First-principles data

- the gas-phase silylation NbI5 + Si2H6 → Nb(SiH3)I4 + SiH3I: PBE0-D3(BJ) on a saddle from the learned potential OrbMol-v2 (remark: not checked against measurements; DFT didn't confirm this saddle) saddle-point electronic energy on the singlet PES relative to the reactant asymptote 88.4 kJ mol⁻¹
- amorphous In-Ga-Zn oxide (In:Ga:Zn = 4:1:1), O atom (bonded to 3 In and 1 Zn; 3.12 Å from the defect) at an O vacancy (charge 0; the missing O was bonded to 4 In; nearest metals In at 1.6 Å, In at 2.0 Å, In at 2.2 Å, In at 2.6 Å and Ga at 3.7 Å): r²SCAN (remark: such values missed their lab check; a learned potential made the glass; it may ionize in a larger cell) ¹⁷O C_Q 2.41 MHz, EFG asymmetry parameter η 0.42
- nickel monosilicide (NiSi) [#62], V_Ni–V_Si complex: r2SCAN + transition-state theory with r2SCAN vibrations (remark: this method missed its lab check on diffusion in compounds) base-10 logarithm of the a-axis defect diffusivity in cm²/s at 300 °C -10.8
- gaseous RuH2Cl⁻, triplet, anion of: chlorodihydridoruthenium: B2GP-PLYP-D3(BJ)//ωB97X-D3(BJ) (remark: the singlet is spin-contaminated, so the true gap is probably about twice this) Eel(S = 0) − Eel(S = 1) 0.43 eV
- cubic Y2O3 [Ia-3], interstitial O, in its lowest form at each charge: HSE06 (remark: not checked against measurements) charge-state transition level (+/0) referenced to the VBM 0.80 eV, pressure coefficient of the (+1/0) transition level relative to the valence band maximum -8 meV/GPa, pressure derivative of the (+1/0) level depth below the conduction-band minimum 37 meV/GPa
- bare Ru(0001) surface, tetrakis(ethylmethylamido)hafnium adsorbed on a full inhibitor layer of butanethiol (bound by BuSH → C4H9S* + ½ H2; 5.7 per nm²), less one molecule per cell,, 1.57 nm² cell, gas at 10 Pa: transition-state theory on rev-vdW-DF2//r2SCAN+rVV10 (remark: not checked against measurements; with estimated vibrations) log₁₀ of the equilibrium fractional surface coverage of the undissociated molecule at 250 °C, reactions excluded -11.4
- reaction 2 Ni(Me-amd)2(g) + 1/2 Si2H6(g) → Ni2Si(s) + 4 CH3CHNCH3(g) + 4 HCN(g) + 7/2 H2(g), Me-amd: N,N'-dimethylacetamidinate: r2SCAN+rVV10//rev-vdW-DF2 (remark: this method missed its lab check, putting depositions too far uphill) E_elec(products) − E_elec(reactants) 4.73 eV, Gibbs reaction energy at 200 °C, all gases at 1 bar each -2.43 eV, Gibbs reaction energy at 300 °C, all gases at 1 bar each -3.71 eV, Gibbs reaction energy at 400 °C, all gases at 1 bar each -4.99 eV
- rearranged form of amorphous SiO2 with F, one impact of a neutral 5 eV H atom, incident along the normal, on a line that passes 0.56 Å from F 1.4 Å below the top and 0.92 Å from Si 2.3 Å below the top, slab at 0 K, depths below the host's highest atom, negative above it: r2SCAN molecular dynamics (remark: one trajectory, not a mean; a learned potential made the glass) distance from the impinging particle to its closest neighbor after 0.3 fs of simulation time 2.85 angstrom, distance from the impinging particle to its closest neighbor after 2.3 fs of simulation time 2.23 angstrom, distance from the impinging particle to its closest neighbor after 4.4 fs of simulation time 1.63 angstrom, distance from the impinging particle to its closest neighbor after 6.7 fs of simulation time 1.09 angstrom, distance from the impinging particle to its closest neighbor after 8.6 fs of simulation time 0.94 angstrom, distance from the impinging particle to its closest neighbor after 10.3 fs of simulation time 1.12 angstrom
- substitutional H on one Al site 4.7 Å below the Al-terminated θ-CuAl₂(001) surface, H sits at the side of the vacancy, whose formation is included: rev-vdW-DF2 height of H relative to the top atomic plane of the clean surface -3.59 angstrom, off-center displacement of H 1.69 angstrom, shortest d(H–Al) 1.85 angstrom, AIM atomic charge q_H -0.92 e, largest shift in a host atom's position 0.15 angstrom
- Cl substituting for one Co atom at a depth of 4.1 Å in Al/Co-terminated CoAl(110): rev-vdW-DF2 (remark: this method missed its lab check on pure metals) substitution energy with Cl referenced to HCl(g) − ½ H₂(g) and Co to ferromagnetic bulk Co 4.78 eV
- cristobalite-like GeSe2 [I-42d], Ta on Ge's site: DD-RSH-CAM (remark: this method missed its lab check on levels) photoluminescence linewidth at 300 K for recombination of a conduction-band electron with the defect in charge state +1 0.24 eV
- RuO₄ adsorbed at the bare (0001) face of α-Al₂O₃, coverage 0.73 per nm², intact: r2SCAN+rVV10 (remark: the gap nearly closes, so it's sensitive to the cell and method) net atoms-in-molecules (Bader) charge on the adsorbate -1.02 e, VL shift upon adsorption 0.09 eV, adsorbate spin magnetic moment from Hirshfeld partitioning (absolute value) 1.01 μ_B
- amorphous InGaZnO₄ quenched at 3 K/ps, Zn atom (bonded to 4 O; 2.85 Å from the defect) at interstitial H (charge +1; as a hydroxyl; nearest metals Zn at 2.5 Å, Zn at 2.6 Å, In at 2.7 Å, Zn at 2.9 Å and Zn at 3.0 Å): r²SCAN (remark: such values missed their lab check; a learned potential made the glass) ⁶⁷Zn C_Q 27.6 MHz, EFG asymmetry parameter η 0.43
- InF3(01-12), reaction In* + 3 F* + 2 CH4(g) → In vacancy + InF(CH3)2(g) + 2 HF(g) at a top In atom (originally bonded to 6 F), 1.17 nm² cell: ωB97M-V//r2SCAN+rVV10 (remark: r2SCAN+rVV10 missed its lab check on which materials etch) ΔE_rxn per atom removed (overall reaction) 6.09 eV
- lone Bi ad-atom on Co(0001): r2SCAN+rVV10 (remark: this method missed its lab check on metal adatoms; the program warned about an electronic state) adatom adsorption energy, E_ads = E(slab+atom) − E(slab) − E(atom) -3.625 eV
- AlF₃/α-AlF₃(011̄2) with one AlF₃ unit added, reaction Al* + 3 F* + 2 HCOOH(g) → AlF(HCOO)2(g) + 2 HF(g) at the added Al atom (originally bonded to 5 F), 1.92 nm² cell: RPBE//r2SCAN+rVV10 (remark: r2SCAN+rVV10 missed its lab check on which materials etch) ΔE_rxn per atom removed (overall reaction) 1.92 eV